At the PET-OMat-S (machine-learned potential) level, TiCrSe2 (titanium chromium selenide) (P-31m) (remark: doubtful: it relaxed to a cell whose proportions differ from the given one's by over 8%) shows a heat of formation of -0.68 eV atom⁻¹.
According to rev-vdW-DF2, Nb6WAl intermetallic (Pm-3) (remark: doubtful: it includes the strain energy of another functional's geometry) has a heat of formation of -0.10 eV atom⁻¹.